crystal	space group	theory	remark	result
iodine in copper at 550 K	-	DFT (r2SCAN)	-	grain boundary segregation free energy -1.29 eV; E_seg,min -1.49 eV; excess volume per solute atom 16.4 Å3
cubic NbN(100)/tetragonal HfO2(001)	-	r²SCAN+rVV10	-	shortest interfacial contact distance 2.12 Å; interfacial dipole shift -1.44 eV
delafossite PtCoO2(11-20)/layered antiperovskite Na4OI2(001)	-	r²SCAN+rVV10	this method failed a lab check: work of separation	interface separation energy 0.766 J/m²
P4/mmm FePt(001) on P-4m2 InGaP2(100) [zincblende (110)], fit 3	-	r²SCAN+rVV10 with HSE06 band edges	this method failed a lab check: a barrier's change between two metals on one substrate	n-type Schottky barrier height 0.828 eV; p-type Schottky barrier height 0.952 eV
hexagonal Mg(0001)/NaTl-type LiGa(111)	-	r²SCAN+rVV10	-	interface separation energy 0.808 J/m²; shortest interfacial contact distance 2.67 Å; contact potential difference 0.750 eV
spinel ZnRh2O4(100)/rock-salt MgO(100)	-	r²SCAN+rVV10	-	interface separation energy 1.46 J/m²; shortest interfacial contact distance 2.00 Å; interfacial dipole shift 0.633 eV
cubic HfN(100)/tetragonal InGaP2(112) [zincblende (110)]	-	r²SCAN+rVV10	this method failed a lab check: work of separation	interface separation energy 1.74 J/m²
α2-Ti3Al(10-10)/B2 HoRh(100), fit 4	-	r²SCAN+rVV10	-	interface separation energy 4.72 J/m²; shortest interfacial contact distance 2.35 Å; contact potential difference -0.573 eV
hexagonal Mg(0001)/hexagonal MnTe(0001)	-	r²SCAN+rVV10	this method failed a lab check: work of separation	interface separation energy 0.512 J/m²
Fm-3m Al(100) on P6/mmm TiB2(10-11)	-	r²SCAN+rVV10	-	interface separation energy 2.89 J/m²; shortest interfacial contact distance 2.13 Å; contact potential difference -0.282 eV
rhombohedral BiGeTe3	R-3	hybrid DFT (HSE06)	-	theoretical bandgap energy 0.89 eV
cubic CeO2(111)/GaSe(0001) [P63/mmc]	-	r²SCAN+rVV10	-	interface separation energy 0.438 J/m²; shortest interfacial contact distance 3.39 Å; interfacial dipole shift 0.358 eV